DFT-r2SCAN gives an O atom (bonded to 4 Zn; 3.06 Å from the defect) at an O vacancy holding one H (charge +1; as H on metal; the missing O was bonded to 1 In and 3 Zn; nearest metals In at 1.8 Å, Zn at 2.1 Å, Zn at 2.2 Å, Zn at 2.2 Å and In at 3.3 Å) in amorphous In-Zn-O with In:Zn = 1:3 (remark: not checked against measurements; a learned potential made the glass; without the cell's charged background, about 0.2 eV higher per unit of positive charge; with the core hole its sign may differ) an initial-state O 1s binding-energy shift (relative to its element's mean in the defect-free film) of 0.13 eV and an initial-state O 1s binding-energy shift (relative to the same atom without the defect) of 0.05 eV.
DFT-r2SCAN gives an O atom (bonded to 3 In and 1 Ga; 3.11 Å from the defect) at an O vacancy with one H 2.1 Å away (charge -1; as H on metal; the missing O was bonded to 1 In and 2 Ga; the metals nearest to the vacant site are Ga at 1.4 Å, In at 1.7 Å, Ga at 2.5 Å, Ga at 3.4 Å and Ga at 3.4 Å) in amorphous In-Ga-O with In:Ga = 1:1 (remark: not checked against measurements; a learned potential made the glass; the structure isn't a minimum in HSE06; metals trap two of the electrons, and in HSE06 such forms are almost never as stable as charge +1; without the cell's charged background, about 0.2 eV higher per unit of positive charge; with the core hole its sign may differ) an initial-state O 1s binding-energy shift (relative to its element's mean in the defect-free film) of 0.64 eV and an initial-state O 1s binding-energy shift (relative to the same atom without the defect) of -0.18 eV.
DFT-r2SCAN predicts that an O atom (neighbours In at 2.06 Å (which has 5 O), In at 2.10 Å (5 O), In at 2.15 Å (6 O)) in amorphous In-Zn oxide (In:Zn = 5:1) (defect-free, quenched sample 3) (remark: not checked against measurements; a learned potential made the glass) has an initial-state O 1s binding-energy shift (relative to its element's mean in the defect-free film) of -0.10 eV.
DFT-r2SCAN gives an O atom (bonded to 3 Ga; 2.70 Å from the defect) at an O vacancy with one H 2.9 Å away (charge -1; as H on metal; the missing O was bonded to 3 Ga; the metals nearest to the vacant site are Ga at 1.3 Å, Ga at 1.6 Å, Ga at 2.6 Å, Ga at 3.5 Å and Ga at 3.5 Å) in amorphous Ga2O3 (remark: not checked against measurements; a learned potential made the glass; metals trap two of the electrons; without the cell's charged background, about 0.2 eV higher per unit of positive charge; with the core hole its sign may differ) an initial-state O 1s binding-energy shift (relative to its element's mean in the defect-free film) of 0.10 eV and an initial-state O 1s binding-energy shift (relative to the same atom without the defect) of -0.02 eV.
DFT-r2SCAN gives an O atom (bonded to 3 In; 3.36 Å from the defect) at interstitial H (charge +1; as a hydroxyl; nearest metals In at 2.4 Å, In at 2.7 Å, In at 2.8 Å, In at 2.9 Å and In at 3.7 Å) in In<sub>2</sub>O<sub>3</sub> (amorphous) (remark: not checked against measurements; a learned potential made the glass; without the cell's charged background, about 0.2 eV higher per unit of positive charge; with the core hole its sign may differ) an initial-state O 1s binding-energy shift (relative to its element's mean in the defect-free film) of -0.36 eV and an initial-state O 1s binding-energy shift (relative to the same atom without the defect) of 0.28 eV.
DFT-r2SCAN predicts that an O atom (bonded to 3 In; 2.76 Å from the defect) at two interstitial H from a split H2 (charge 0; as one H on metal and a hydroxyl; the metals nearest to either H are In at 1.8 Å, Ga at 2.6 Å, In at 2.7 Å, In at 2.7 Å and In at 2.8 Å) in amorphous In-Ga oxide (In:Ga = 2:1) (remark: not checked against measurements; a learned potential made the glass; with the core hole its sign may differ) has an initial-state O 1s binding-energy shift (relative to its element's mean in the defect-free film) of 0.06 eV and an initial-state O 1s binding-energy shift (relative to the same atom without the defect) of -0.12 eV.
DFT-r2SCAN gives an O atom (bonded to 1 In and 3 Zn; 3.04 Å from the defect) at an O vacancy holding one H (charge -1; as H on metal; the missing O was bonded to 3 In and 1 Zn; nearest metals Zn at 1.7 Å, In at 1.9 Å, In at 2.7 Å, Zn at 3.1 Å and In at 3.2 Å) in amorphous indium gallium zinc oxide with an atomic ratio of In:Ga:Zn = 5:1:6 (remark: not checked against measurements; a learned potential made the glass; metals trap two of the electrons, and in HSE06 such forms are almost never as stable as charge +1; without the cell's charged background, about 0.2 eV higher per unit of positive charge; with the core hole its sign may differ) an initial-state O 1s binding-energy shift (relative to its element's mean in the defect-free film) of 0.70 eV and an initial-state O 1s binding-energy shift (relative to the same atom without the defect) of 0.48 eV.
DFT-r2SCAN gives an O atom (bonded to 2 Ga and 1 Zn; 3.99 Å from the defect) at interstitial H (charge -1; as H on metal; nearest metals Ga at 1.6 Å, Zn at 1.9 Å, Ga at 3.0 Å, Ga at 3.3 Å and Ga at 3.6 Å) in amorphous Ga-Zn-O with Ga:Zn = 2:1 (remark: not checked against measurements; a learned potential made the glass; usually not the lowest form at this charge; includes a lasting rearrangement of the glass; without the cell's charged background, about 0.2 eV higher per unit of positive charge; with the core hole its sign may differ) an initial-state O 1s binding-energy shift (relative to its element's mean in the defect-free film) of 0.01 eV and an initial-state O 1s binding-energy shift (relative to the same atom without the defect) of 0.00 eV.
DFT-r2SCAN gives an O atom (bonded to 2 Ga and 1 Zn; 3.78 Å from the defect) at interstitial H (charge -1; as H on metal; nearest metals Ga at 1.6 Å, Zn at 2.3 Å, Zn at 2.4 Å, Ga at 2.7 Å and Zn at 3.1 Å) in amorphous indium gallium zinc oxide with an atomic ratio of In:Ga:Zn = 1:3:2 (remark: not checked against measurements; a learned potential made the glass; usually not the lowest form at this charge; without the cell's charged background, about 0.2 eV higher per unit of positive charge; with the core hole its sign may differ) an initial-state O 1s binding-energy shift (relative to its element's mean in the defect-free film) of -0.01 eV and an initial-state O 1s binding-energy shift (relative to the same atom without the defect) of 0.02 eV.
DFT-r2SCAN predicts that an O atom (bonded to 2 Ga and 1 Zn; 3.06 Å from the defect) at interstitial H (charge +1; as a hydroxyl; nearest metals Ga at 2.4 Å, Ga at 2.5 Å, Ga at 2.7 Å, Ga at 3.1 Å and Ga at 3.4 Å) in amorphous Ga-Zn-O with Ga:Zn = 5:1 (remark: not checked against measurements; a learned potential made the glass; includes a lasting rearrangement of the glass; without the cell's charged background, about 0.2 eV higher per unit of positive charge; with the core hole its sign may differ) has an initial-state O 1s binding-energy shift (relative to its element's mean in the defect-free film) of 0.26 eV and an initial-state O 1s binding-energy shift (relative to the same atom without the defect) of -0.01 eV.
DFT-r2SCAN gives an O atom (bonded to 3 Ga; 3.90 Å from the defect) at interstitial H (charge -1; as a hydroxyl; nearest metals Ga at 2.2 Å, Ga at 2.3 Å, In at 2.7 Å, Ga at 3.3 Å and Ga at 3.6 Å) in amorphous In-Ga oxide (In:Ga = 1:5) (remark: not checked against measurements; a learned potential made the glass; the structure isn't a minimum in HSE06; it may ionize in a larger cell; metals trap two of the electrons, and in HSE06 such forms are almost never as stable as charge +1; without the cell's charged background, about 0.2 eV higher per unit of positive charge; with the core hole its sign may differ) an initial-state O 1s binding-energy shift (relative to its element's mean in the defect-free film) of 0.74 eV and an initial-state O 1s binding-energy shift (relative to the same atom without the defect) of 0.06 eV.
DFT-r2SCAN gives an O atom (bonded to 3 In and 1 Zn; 3.81 Å from the defect) at interstitial H (charge -1; as a hydroxyl; nearest metals Ga at 2.2 Å, Zn at 2.3 Å, In at 2.4 Å, In at 3.0 Å and In at 3.0 Å) in amorphous In-Ga-Zn oxide (In:Ga:Zn = 2:1:1) (remark: not checked against measurements; a learned potential made the glass; it may ionize in a larger cell; metals trap two of the electrons, and in HSE06 such forms are almost never as stable as charge +1; without the cell's charged background, about 0.2 eV higher per unit of positive charge; with the core hole its sign may differ) an initial-state O 1s binding-energy shift (relative to its element's mean in the defect-free film) of -0.83 eV and an initial-state O 1s binding-energy shift (relative to the same atom without the defect) of 0.08 eV.